Formula & Symmetry & Case & Method & Remark & Result \\
\hline
YSc$_5$S$_6$ & C2/m, No. 12 & neutral antisite yttrium on the scandium sublattice (Y$_{\mathrm{Sc}}$) (site 2 of 3), relative to the pure elements, supercell of 36 atoms & DFT (PBEsol) & - & ΔE$_f$ -0.17 eV \\
LaPtPdGa2 & P4/nmm & (100) surface, 4.3 Å film & DFT (r2SCAN) & doubtful & density of states within about 0.2 eV of the Fermi energy 0.557 states/eV per atom \\
YIrZn & Cmcm, No. 63 & palladium-on-iridium substitution (Pd$_{\mathrm{Ir}}$), substituted fraction x = 1/12 & hybrid DFT (HSE06) & doubtful: it includes the strain energy of another functional's geometry & substitution energy -0.47 eV \\
Ca$_3$PdIn$_3$Sn$_2$(10-10) & P-62m, No. 189 & 13.1 Å thick film & DFT (PBEsol) & doubtful & density of states within about 0.2 eV of the Fermi energy 0.512 states/eV per atom \\
Ge$_{11}$Si & R3, No. 146 & neutral vacancy on the silicon sublattice (V$_{\mathrm{Si}}$), calculated in a cell of 48 atoms & DFT-LDA & - & theoretical E$_{LUMO}$ − E$_{HOMO}$ 0.000 eV \\
WCr & Imma & (001) surface, 17.0 Å film & BLYP & - & electron work function 4.08 eV \\
HgZnSeTe & Pmn21 & - & optPBE-vdW & - & density of states within about 0.2 eV of the Fermi energy 0.021 states/eV per atom \\
Heusler ZrNi2In & Fm-3m & (110) surface, 6.6 Å film & DFT (PBEsol) & - & density of states within about 0.2 eV of the Fermi energy 0.612 states/eV per atom \\